Simulation summary

optB88-vdW//rev-vdW-DF2 run on the reaction CH2C(O)CHC(CH)O* → CH2C(O)CHC(C)O* + H* on Ru(0001) (remark: not checked against measurements) finished: ΔE_r (each adsorbed species calculated separately) = -0.16 eV
r2SCAN+rVV10 run on clean AlN(0001)-2×2 with Al adatoms, reaction Al(CH3)3(g) → Al(CH3)2* + CH3* (dissociative adsorption; Al(CH3)2 goes to the Al rest atom and CH3 to the Al adatom) at an adatom and the nearest rest atom (bare Al and bare Al), 1.00 nm² cell (remark: not checked against measurements) finished: energy of reaction from isolated reactants to product = -2.56 eV